Calculations on Ga2Nb3Zr3 (space group Pmm2, no. 25) (on the lattice of Ta3Nb3Ga2) with DFT-PBE yield a DOS near EF (about ±0.2 eV) of 1.154 states/eV per atom.
Calculations on ordered Sn0.4Ge0.6 (space group Cm, no. 8) (+0.75% biaxial strain in the (001) plane) with PET-MAD-S 1.6 (machine-learned potential) yield a strain energy of 0.899 meV atom⁻¹ and a mean biaxial stress (tension positive) of 0.672 GPa.
With MACE-MPA-0 (machine-learned potential), we obtain for CoCuFe (space group P3m1, no. 156) a c44 of 50.40 GPa, a Hill-averaged Poisson ratio of 0.336, a longitudinal sound speed in the polycrystalline material of 5.109 km/s, a polycrystalline transverse sound velocity of 2.537 km/s and a θD from the mean sound velocity of 373.3 K.
With PET-OMat-S (machine-learned potential), we obtain for Ba2O6ReZn (space group Fm-3m, no. 225) a volume per atom of 13.8 Å³ per atom.
With MACE-MPA-0 (machine-learned potential), we obtain for ordered HgS0.25Se0.25Te0.5 (space group P3m1, no. 156) an E_form of -0.16 eV per atom.
Calculations on ordered KTa0.5Nb0.5O3 (space group R3m, no. 160) (at 6 GPa) with DFT-PBE (remark: doubtful) yield a harmonic average of the effective mass of holes over crystal directions of 1.403 m_0.
With DFT-PBE, we obtain for AsCoP (space group Pbca, no. 61) a largest local magnetic moment (spin contribution) of 0.000 Bohr magnetons.
Calculations on ordered Sn0.5Ge0.25Si0.25O2 (space group C2, no. 5) (-0.5% biaxial strain in the (001) plane) with MACE-MPA-0+D3(BJ) (machine-learned potential) yield a strain energy of 0.051 meV atom⁻¹ and a mean biaxial stress (tension positive) of -0.104 GPa.
With PET-OMat-S (machine-learned potential), we obtain for KLiSnN2 (space group P-4m2) (+0.5% biaxial strain in the (100) plane) a volume per atom of 17.8 Å³ per atom.
With MACE-MPA-0 (machine-learned potential), we obtain for ordered Hf0.5Ti0.5NbC2 (space group C2/m, no. 12) (-0.5% biaxial strain in the (100) plane) a strain energy of 0.998 meV atom⁻¹ and a mean biaxial stress (tension positive) of -2.819 GPa.
With DFT-r2SCAN, we obtain for Ta2S5 (space group Cmmm) (at 4.5 GPa) a volume per atom of 23.3 Å³ per atom.
With PET-OMAD-S (machine-learned potential), we obtain for CaI3Na (space group Pnma, no. 62) an E_form of -1.58 eV per atom.